First-principles data

Formula; Space group; System; Theory; Remark; Result; lab value
GaB3As4; I-42m; -; r2SCAN+rVV10; -; bulk modulus 120 GPa; -
BiSbO3; P4/nmm; -; r2SCAN+D4; -; net magnetic moment μ 0.00 μB/atom; -
Ba4Ge3O10; C2; -; r²SCAN; -; "mean surface energy of the equilibrium morphology 0.60 J/m^2; equilibrium crystal shape (ECS) flatness 1.43"; -
Ga16Al15Si2As31; R3m; (11-20) face; r²SCAN; -; surface energy γ 0.79 J/m^2; -
Ti2PSe2; R-3m; -; r²SCAN; -; volume per atom 19.8 Å³/atom; -
Mg2Zr6N9; Cmc21; -; r²SCAN; -; net magnetic moment μ 0.00 μB/atom; -
ZnAl2P2S; P3m1; -; r²SCAN; -; volume per atom 20.2 Å³/atom; -
Ti36SnSi17N18; P-6m2; -; GGA-PBEsol; -; "modulus of elasticity in shear 117 GPa; Young modulus 292 GPa"; -
Sc4SbSe2; Cmcm; -; r²SCAN; -; "density ρ 4.90 g/cm³; formation energy ΔE_cp relative to the most competing phases 65 meV atom⁻¹; cohesive energy 4.76 eV per atom; Fermi-level density of states 0.61 per eV per atom"; -
Tl8W3O13; P2; -; r²SCAN; -; theoretical minimum direct energy gap 2.28 eV; -
Ba7CrNb16O48; Pm; -; r2SCANh; the magnetic order is undecided; net magnetic moment μ 0.06 μB/atom; -
ZnNiP2S6; C2; (001) surface; r2SCAN+rVV10; -; valence band maximum below the vacuum level 6.06 eV; -
Zr2N; P4_2/mnm; -; r²SCAN; -; net magnetic moment μ 0.00 μB/atom; -
TiTa6MoP8; Cmm2; (0 0 1) face; RPBE; -; RPBE-calculated nitrogen adsorption energy ΔE_N* -0.71 eV; -
Lu2TiTa2Si4; P4_1; -; r²SCAN; -; "density ρ 9.40 g/cm³; formation energy ΔE_cp relative to the most competing phases -6 meV atom⁻¹; cohesive energy 6.16 eV per atom; Fermi-level density of states 0.48 per eV per atom"; -
BiAs3O6; P-1; -; r2SCAN+rVV10; -; "density ρ 5.74 g/cm³; formation energy ΔE_cp relative to the most competing phases 11 meV atom⁻¹; cohesive energy 4.22 eV per atom"; -
Nb8Co7Ge8; F-43m; -; a learned potential, on a structure that the potential relaxed and DFT didn't; -; "MLIP-relaxed volume (no DFT relaxation) 15.45 Å³/atom; energy of formation ΔE_f from a machine-learned interatomic potential at the geometry optimized with that potential rather than DFT -0.423 eV per atom; MLIP energy above competing phases (MLIP-relaxed structure, no DFT relaxation) 83 meV atom⁻¹"; -
Ga2SiO5; Pnnm; -; HSE; -; theoretical minimum direct energy gap 5.40 eV; -
hexagonal ErGaO3; -; interstitial H (H_i); derived from HSE06, and from the study of a defect (r2SCAN, against HSE06's band edges); 4f levels left out; energy of formation of singly positively charged hydrogen with the Fermi energy at the hydrogen donor level 1.82 eV; -
BaMg2Sb2; P-3m1; -; r2SCAN+rVV10; -; "density ρ 4.44 g/cm³; formation energy ΔE_cp relative to the most competing phases -112 meV atom⁻¹; cohesive energy 3.25 eV per atom"; density 4.47 g/cm³ (Al2CaSi2 type, X-ray density)
Ba12Lu23AuO48; P1; -; r²SCAN; -; net magnetic moment μ 0.00 μB/atom; -
BaNiC2; P4/mmm; non-spin-polarized; r²SCAN; -; heat of formation -0.12 eV per atom; -
CsTb7Ni4Cu12Si14As2; P4/mmm; -; r²SCAN; -; "density ρ 7.05 g/cm³; formation energy ΔE_cp relative to the most competing phases 35 meV atom⁻¹; Fermi-level density of states 0.36 per eV per atom"; -
PtCu; P-6m2; -; r²SCAN; -; heat of formation -0.16 eV per atom; -
MnTiV4O14; R-3; -; r2SCAN+U; -; density ρ 3.03 g/cm³; -
AlTi15O32; I-4m2; (1 0 0) face, on: anion; r2SCAN+U; -; H adsorption energy at an anion site -2.93 eV; -
Aurivillius-phase PbBi2Ta2O9; Cmc2_1; -; HSE; -; theoretical minimum direct energy gap 4.00 eV; -
manganous thiocyanate (Mn(SCN)2); C2/m; (0 0 1) face; r2SCAN+rVV10; -; valence band maximum below the vacuum level 5.85 eV; -
Ti4Al2Bi; Fmmm; -; r²SCAN; -; "modulus of elasticity in shear 38 GPa; Young modulus 97 GPa"; -
Re3CoSi4; R3; (0001) face, non-spin-polarized; r²SCAN; -; surface energy γ 2.25 J/m^2; -
Zn5Sn3P6Te2; I-43m; -; HSE; -; theoretical minimum direct energy gap 1.35 eV; -
ordered W0.25Mo0.75N; Cmc2_1; (0 1 0) face; r²SCAN; -; surface energy γ 2.43 J/m^2; -